First-principles data

According to a hydrogen-like model (on r²SCAN's band mass), La on Sr's site in SrSnS3 (space group Pnma) (remark: a hydrogen-like estimate) has a donor ionization energy of 0.03 eV and a distance of the deepest charge transition level from the closer band edge of 0.03 eV.